Calculated properties

Q: What does HSE give for a complex of a B dopant on a C site and a B dopant on a C site in 4H-SiC (space group P63mc) (4H polytype, charge +1, spin 1/2, on the quasi-cubic site of C and the quasi-cubic site of C, about C1 symmetry, nucleus: B with 4 Si at 1.94 to 2.12 Å, part of the defect, 2.68 Å from the atom with the most spin) (remark: probably depends on the cell's size; in a test radical the isotropic part was over 25% off the all-electron value)?
A: The ¹¹B Fermi contact term A_iso is 6.76 MHz and the ¹¹B anisotropic hyperfine constant b (A∥ = a + 2b) is 8.05 MHz.

Task: estimate the r2SCAN on HSE06 geometries result for a complex of a B-site vacancy and the H interstitial in hexagonal BN (at the measured lattice, charge 0, spin 1, about C2v symmetry, nucleus: B with 3 N at 1.44 to 1.45 Å, 3.7 Å from the atom with the most spin, mean of 2 alike) (remark: in a test radical the isotropic part was over 25% off the all-electron value).
Answer: ¹¹B Fermi contact term A_iso 5.01 MHz and ¹¹B anisotropic hyperfine constant b (A∥ = a + 2b) 0.86 MHz